Formula	Symmetry	System	Functional	Result
orthorhombic HfTaN3	No. 62	-	r²SCAN	bulk modulus 292 GPa
orthorhombic Ba7Ge2S6	No. 44	-	HSE	calculated VBM–CBM gap 1.49 eV
hexagonal LiLa3GeS7(10-10) slab	No. 173	against: water	band alignment in G0W0 (on r2SCAN's bands)	G₀W₀ minimum band-edge margin for overall water splitting at neutral pH on the lowest-energy surface 0.55 eV
monoclinic MnTi3GeO10(110) slab	No. 12	on: cation	r2SCAN+U	H2O adsorption energy at a metal or metalloid cation site -1.21 eV; NH3 adsorption energy at a metal or metalloid cation site -1.66 eV; cation-site adsorption energy of H2O relative to that of NH3 0.45 eV
monoclinic NiCu11Ge3Sb(010) slab	No. 11	spin-restricted	r²SCAN	E_surf 1.02 J m⁻²
monoclinic LaY3Al4O12	No. 6	-	r²SCAN	shear modulus of elasticity 123 GPa; Young modulus 308 GPa
rhombohedral TlGaO2	No. 166	-	r²SCAN	volume per atom 13.1 Å³/atom
triclinic Sr7LaIr4Ta4O24	No. 1	-	r²SCAN	E_f -2.67 eV/atom
trigonal Zr33PdAu11C30	No. 157	-	r²SCAN	volume per atom 14.4 Å³/atom
monoclinic Mo3SbSe5	No. 8	-	r2SCAN+rVV10	average surface energy γ_avg of the Wulff particle 0.61 J m⁻²; Wulff area ratio A_{hkl}/A_total for the dominant form 61 %; flatness of the crystal's equilibrium form 3.38; elongation of the Wulff polyhedron 1.02; sphericity Ψ of the equilibrium particle shape 0.72; formation energy ΔE_f for a 5 nm crystallite -0.423 eV/atom
BaSi2S5	R-3c	-	HSE	calculated VBM–CBM gap 3.89 eV
monoclinic Lu5Y6CuO18	No. 8	-	r²SCAN	volume per atom 14.0 Å³/atom